Simulation summary

## InMe2Cl adsorbed on bare Cu(111), coverage 1.14 per nm², reacted: split into InCH3 (on Cu), CH3 (on Cu) and Cl (on Cu), 1 In-C and 1 In-Cl bonds opened
r2SCAN+rVV10 results
min. d(In–Cu), adsorbate In to surface Cu: 2.55 angstrom
min. d(Cl–Cu), adsorbate Cl to surface Cu: 2.37 angstrom
min. d(C–Cu), adsorbate C to surface Cu: 2.20 angstrom